Calculated properties

formula & symmetry & system & theory & remark & result \\
\hline
a-InGaZnO4 (6.9 OH/nm²) & - & C atom (in CH3; bonded to 3 H, and to Ga of the surface) of reacted AlMe3 (split into C2H6Al (on O) and CH3 (on Ga)), at a coverage of 0.86/nm² & r2SCAN ΔSCF on r2SCAN+rVV10 geometries & not checked against measurements; one small patch, and a learned potential made the glass; the surface is metastable, as it has a lower form; other products may be lower & core-level C 1s binding-energy shift (relative to C bonded to 3 H and Al in gaseous AlMe3) -0.95 eV; initial-state part of the C 1s shift (relative to C bonded to 3 H and Al in gaseous AlMe3) 0.54 eV; final-state (screening) part of the C 1s shift (relative to C bonded to 3 H and Al in gaseous AlMe3) -1.49 eV \\
formation of WO(SiClF2)Cl3 from WOCl4 and SiF2 via gas-phase insertion & - & - & ωB97X-D3(BJ) & - & W-Cl distance (reacting bond in the first reactant) 2.28 Å; W-Cl Mayer bond order (reacting bond in the first reactant) 1.10; Hirshfeld charge on the W in the first reactant 0.69 e \\
gas-phase reaction Mo(OEt)4 → MoH(OEt)3 + MeCHO & - & - & ωB97M-V//PBE0-D3(BJ) & not checked against measurements & reaction enthalpy at 298 K 117.7 kJ/mol; Gibbs energy of reaction at 298 K and 1 bar 61 kJ/mol; Gibbs energy of reaction at 500 K and 1 bar 20 kJ/mol; Gibbs energy of reaction at 700 K and 1 bar -20 kJ/mol \\
N2O/Si(100)-p(2×2), clean surface with buckled dimers & - & coverage 0.85 × 10¹⁴ cm⁻², molecular state & HSE06-D3//r2SCAN+rVV10 & the same calculation in r2SCAN+rVV10 missed its lab check; at best metastable, as a reacted form is lower in r2SCAN+rVV10 & adsorption energy (negative if bound) -1.01 eV \\
alpha-quartz SiO2 & P3_221, no. 154 & palladium interstitial migration, path: the lowest for long-range travel along one line, charge +1 & r2SCAN & a rival form or path lies close; not checked against measurements & migration volume (positive if pressure raises the barrier) 5.5 Å³ \\
cubic In2O3 & - & substitutional lead impurity at the indium site, charge +1, on the In site with 6 O at 2.13 to 2.23 Å, atom: In with 6 O at 2.11 to 2.26 Å, 3.4 Å from the defect & HSE06 ΔSCF on r2SCAN geometries & such values missed their lab check, which had only other elements & core-level In 3d binding-energy shift (relative to the same site in the perfect crystal) 0.42 eV; core-level In 3d binding-energy shift (relative to the mean over In's sites in the perfect crystal) 0.44 eV \\
the reaction COH* → OH* + C* on Al/Sc-terminated Al3Sc(111) & - & - & harmonic transition-state theory on rev-vdW-DF2 & this method missed its lab check on barriers; no saddle, as the path falls straight to the products & log10 of the forward rate constant in s⁻¹ (200 °C) 8.5; log10 of the forward rate constant in s⁻¹ (300 °C) 9.3; log10 of the forward rate constant in s⁻¹ (400 °C) 9.9 \\
a-AlOF & - & reaction AlH2* + F* + H2(g) → AlH3* + HF(g) at a top Al atom (originally bonded to 4 F and 2 O), restructured surface, 1.39 nm² supercell & HSE06-D3(BJ)//r2SCAN+rVV10 & not checked against measurements; a state may be metastable; one site of one small amorphous model & reaction energy of the ligand's uptake 3.18 eV \\
HfSiO4 & I4_1/amd, no. 141 & hydrogen at an interstitial site paired with a substitutional nitrogen impurity at the oxygen site, charge +1, spin 1/2, about C1 symmetry, nucleus: O with 1 Si at 1.63 Å and 2 Hf at 2.14 to 2.30 Å, 2.5 Å from the atom with the most spin & r2SCAN on HSE06 geometries & this charge is never the stable one; in a test radical the isotropic part was over 25% off the all-electron value & isotropic ¹⁷O hyperfine coupling a -24.8 MHz; axial ¹⁷O hyperfine coupling b (A∥ = a + 2b) -16.5 MHz \\
monoclinic ZrO2 & - & substitutional chlorine impurity at the oxygen site, charge 0, spin 1/2, on the O site with 3 Zr at a mean 2.09 Å, about C1 symmetry, nucleus: Zr with 7 O at 2.06 to 2.30 Å, 3.3 Å from the atom with the most spin & DD-PBE0 on HSE06 geometries & not checked against measurements & quadrupole coupling eQVzz/h of ⁹¹Zr -20.7 MHz \\
cubic Y2O3 & - & yttrium vacancy, charge +1, spin 1, on the Y site with 6 O at a mean 2.28 Å, about C1 symmetry, nucleus: O with 1 O at 1.32 Å and 2 Y at 2.58 to 2.62 Å, 3.84 Å from the atom with the most spin, mean of 2 alike & HSE06 & the state is in doubt & principal ¹⁷O hyperfine value (smallest in size) 17.9 MHz; principal ¹⁷O hyperfine value (middle in size) 19.7 MHz; principal ¹⁷O hyperfine value (largest in size) -108 MHz; core-polarization part of the isotropic ¹⁷O hyperfine coupling 34.7 MHz \\
WSi2 & I4/mmm, no. 139 & migration of the silicon vacancy, self-diffusion, element-rich limits from the pure elements or the onset of spontaneous vacancy formation, other compounds neglected & optB86b-vdW on r2SCAN geometries & the same calculation in r2SCAN missed its lab check; may not be converged with the cell's size; diffusion in real samples may be far faster & activation energy of diffusion with equilibrium vacancies (W-rich) 2.09 eV; activation energy of diffusion with equilibrium vacancies (Si-rich) 2.55 eV \\
α-Ti & P6_3/mmc, no. 194 & ruthenium–vacancy pair, in the energetically most favorable arrangement on its migration route & r2SCAN & a rival form or path lies close; the same calculation in PBEsol missed its lab check & relaxation volume -13.1 Å³ \\
CCHCC* fragmentation step giving CHC* + C2* on an Mo(110) slab & - & - & harmonic transition-state theory on r2SCAN+rVV10//rev-vdW-DF2 & the same calculation in rev-vdW-DF2 missed its lab check on barriers & log10 of the forward rate constant in s⁻¹ (200 °C) 10.7; log10 of the forward rate constant in s⁻¹ (300 °C) 11.1; log10 of the forward rate constant in s⁻¹ (400 °C) 11.3; log10 of the backward rate constant in s⁻¹ (300 °C, per site at unit coverages) 0.5 \\
gas-phase dissociation MoOCl(OEt)⁺ → MoOCl⁺ + OEt & - & - & ωB97M-V//ωB97X-D3(BJ) & not checked against measurements; a structure keeps a stray imaginary mode & dissociation energy at 0 K 4.15 eV \\
hcp Ru & P63/mmc & Be on Ru's site & PBEsol & this method missed its lab check & change in formation energy at a hydrostatic volume change of -1.5% -100 meV; change in formation energy at a hydrostatic volume change of +1.5% 88 meV; change in formation energy at -2% biaxial strain in the (001) plane -254 meV; change in formation energy at +2% biaxial strain in the (001) plane 148 meV; change in formation energy at -1% strain under uniaxial stress along [100] -45 meV; change in formation energy at +1% strain under uniaxial stress along [100] 30 meV \\